Calculations on an In atom (neighbours O at 2.17, 2.17, 2.20, 2.20 and 2.20 Å; H at 1.94 Å; nearest metal Zn at 2.99 Å; 1.94 Å from the defect) at an O vacancy holding one H (charge 0; as H on metal; the missing O was bonded to 2 In and 1 Ga; nearest metals Ga at 1.7 Å, In at 2.0 Å, In at 2.4 Å, Ga at 3.3 Å and Zn at 3.4 Å) in amorphous InGaZnO4 quenched at 3 K/ps with LAK on r²SCAN geometries (remark: a learned potential made the glass; it may ionize in a larger cell; this form is never the stable one in HSE06) yield a net s spin on the atom (in its PAW sphere) of 0.016 electrons, a net p spin on the atom (in its PAW sphere) of 0.017 electrons and a net d spin on the atom (in its PAW sphere) of 0.004 electrons.